Calculated properties

r2SCAN run on Lu2ReIr3 in P63/mmc finished: current spin polarisation (positive for majority spin) = 0.00 %, minimum plasma frequency over all directions = 2.69 eV, highest Drude plasma frequency along any direction = 6.16 eV, product of bulk resistivity and electron mean free path = 10.5 10⁻¹⁶ Ω m², ρ × λ (best axis) = 5.1 10⁻¹⁶ Ω m², resistivity–mean free path product along the least favorable axis = 22.3 10⁻¹⁶ Ω m²
r2SCAN run on Rh5V2Ge in Pbam, no. 55 finished: current spin polarisation (positive for majority spin) = 0.00 %, minimum plasma frequency over all directions = 1.63 eV, highest Drude plasma frequency along any direction = 1.97 eV, product of bulk resistivity and electron mean free path = 24.0 10⁻¹⁶ Ω m², ρ × λ (best axis) = 20.1 10⁻¹⁶ Ω m², resistivity–mean free path product along the least favorable axis = 28.0 10⁻¹⁶ Ω m²
r2SCAN run on Al5Cu7Mg in Imm2, no. 44 finished: current spin polarisation (positive for majority spin) = 0.00 %, minimum plasma frequency over all directions = 3.52 eV, highest Drude plasma frequency along any direction = 4.87 eV, product of bulk resistivity and electron mean free path = 20.8 10⁻¹⁶ Ω m², ρ × λ (best axis) = 15.0 10⁻¹⁶ Ω m², resistivity–mean free path product along the least favorable axis = 27.6 10⁻¹⁶ Ω m²
r2SCAN run on GaCo2Hf2 in P4/mbm, no. 127 finished: current spin polarisation (positive for majority spin) = 0.00 %, minimum plasma frequency over all directions = 2.45 eV, highest Drude plasma frequency along any direction = 3.65 eV, product of bulk resistivity and electron mean free path = 18.4 10⁻¹⁶ Ω m², ρ × λ (best axis) = 13.6 10⁻¹⁶ Ω m², resistivity–mean free path product along the least favorable axis = 22.5 10⁻¹⁶ Ω m²
r2SCAN run on Al5Cu3Sr in Cmcm, no. 63 finished: current spin polarisation (positive for majority spin) = 0.00 %, minimum plasma frequency over all directions = 3.60 eV, highest Drude plasma frequency along any direction = 5.34 eV, product of bulk resistivity and electron mean free path = 17.7 10⁻¹⁶ Ω m², ρ × λ (best axis) = 12.6 10⁻¹⁶ Ω m², resistivity–mean free path product along the least favorable axis = 23.6 10⁻¹⁶ Ω m²
r2SCAN run on NbWSi in Pnma finished: current spin polarisation (positive for majority spin) = 0.00 %, minimum plasma frequency over all directions = 3.51 eV, highest Drude plasma frequency along any direction = 4.73 eV, product of bulk resistivity and electron mean free path = 13.5 10⁻¹⁶ Ω m², ρ × λ (best axis) = 10.2 10⁻¹⁶ Ω m², resistivity–mean free path product along the least favorable axis = 16.9 10⁻¹⁶ Ω m²
r2SCAN run on fluorite-type CuAl2 in Fm-3m finished: current spin polarisation (positive for majority spin) = 0.00 %, minimum plasma frequency over all directions = 8.20 eV, highest Drude plasma frequency along any direction = 8.20 eV, product of bulk resistivity and electron mean free path = 9.2 10⁻¹⁶ Ω m², ρ × λ (best axis) = 9.2 10⁻¹⁶ Ω m², resistivity–mean free path product along the least favorable axis = 9.2 10⁻¹⁶ Ω m²
r2SCAN run on WScSi in Pnma, no. 62 finished: current spin polarisation (positive for majority spin) = 0.00 %, minimum plasma frequency over all directions = 2.47 eV, highest Drude plasma frequency along any direction = 3.64 eV, product of bulk resistivity and electron mean free path = 20.5 10⁻¹⁶ Ω m², ρ × λ (best axis) = 14.1 10⁻¹⁶ Ω m², resistivity–mean free path product along the least favorable axis = 34.8 10⁻¹⁶ Ω m²
r2SCAN run on Cu3Y2Si in Pmm2, no. 25 finished: current spin polarisation (positive for majority spin) = 0.00 %, minimum plasma frequency over all directions = 4.03 eV, highest Drude plasma frequency along any direction = 5.67 eV, product of bulk resistivity and electron mean free path = 12.0 10⁻¹⁶ Ω m², ρ × λ (best axis) = 8.6 10⁻¹⁶ Ω m², resistivity–mean free path product along the least favorable axis = 14.9 10⁻¹⁶ Ω m²
r2SCAN run on B19 RhMo finished: current spin polarisation (positive for majority spin) = 0.00 %, minimum plasma frequency over all directions = 6.55 eV, highest Drude plasma frequency along any direction = 7.68 eV, product of bulk resistivity and electron mean free path = 6.4 10⁻¹⁶ Ω m², ρ × λ (best axis) = 5.2 10⁻¹⁶ Ω m², resistivity–mean free path product along the least favorable axis = 7.4 10⁻¹⁶ Ω m²
r2SCAN run on ScCoGe in Pnma finished: current spin polarisation (positive for majority spin) = 0.00 %, minimum plasma frequency over all directions = 1.39 eV, highest Drude plasma frequency along any direction = 1.55 eV, product of bulk resistivity and electron mean free path = 52.6 10⁻¹⁶ Ω m², ρ × λ (best axis) = 46.4 10⁻¹⁶ Ω m², resistivity–mean free path product along the least favorable axis = 60.3 10⁻¹⁶ Ω m²
r2SCAN run on Al9Co2Rb in P6/mmm, no. 191 finished: current spin polarisation (positive for majority spin) = 0.00 %, minimum plasma frequency over all directions = 2.69 eV, highest Drude plasma frequency along any direction = 4.57 eV, product of bulk resistivity and electron mean free path = 24.1 10⁻¹⁶ Ω m², ρ × λ (best axis) = 14.3 10⁻¹⁶ Ω m², resistivity–mean free path product along the least favorable axis = 36.5 10⁻¹⁶ Ω m²
r2SCAN run on RhMnGe in Pnma, no. 62 finished: current spin polarisation (positive for majority spin) = 53 %, minimum plasma frequency over all directions = 3.06 eV, highest Drude plasma frequency along any direction = 3.09 eV, product of bulk resistivity and electron mean free path = 25.9 10⁻¹⁶ Ω m², ρ × λ (best axis) = 25.0 10⁻¹⁶ Ω m², resistivity–mean free path product along the least favorable axis = 27.7 10⁻¹⁶ Ω m²
r2SCAN run on Al8Fe3 in C2/c, no. 15 finished: current spin polarisation (positive for majority spin) = 0.00 %, minimum plasma frequency over all directions = 1.18 eV, highest Drude plasma frequency along any direction = 1.66 eV, product of bulk resistivity and electron mean free path = 57.0 10⁻¹⁶ Ω m², ρ × λ (best axis) = 45.5 10⁻¹⁶ Ω m², resistivity–mean free path product along the least favorable axis = 78.8 10⁻¹⁶ Ω m²
r2SCAN run on SnCu2Y2 in Cmmm, no. 65 finished: current spin polarisation (positive for majority spin) = 0.00 %, minimum plasma frequency over all directions = 3.16 eV, highest Drude plasma frequency along any direction = 5.66 eV, product of bulk resistivity and electron mean free path = 14.2 10⁻¹⁶ Ω m², ρ × λ (best axis) = 9.0 10⁻¹⁶ Ω m², resistivity–mean free path product along the least favorable axis = 21.5 10⁻¹⁶ Ω m²
r2SCAN run on W3Nb2Ta4 in I4/mmm, no. 139 finished: current spin polarisation (positive for majority spin) = 0.00 %, minimum plasma frequency over all directions = 5.83 eV, highest Drude plasma frequency along any direction = 7.72 eV, product of bulk resistivity and electron mean free path = 6.1 10⁻¹⁶ Ω m², ρ × λ (best axis) = 5.1 10⁻¹⁶ Ω m², resistivity–mean free path product along the least favorable axis = 9.9 10⁻¹⁶ Ω m²